First-principles data

* NbSi7C8 [P3m1]: SCAN mean density of states in a window of roughly ±0.4 eV centred on E<sub>F</sub> 0.110 states/eV per atom
* indium mononitride, (11-20) surface, 3.6 Å slab: GGA-PBE electron affinity (EA) 4.38 eV [expt.: InN (P63mc): electron affinity = 5.8 eV (approximate)]